Simulation summary

compound  symmetry  functional  computed E_gap [eV]
HgF  I4/mmm, No. 139  LDA (VWN)  1.2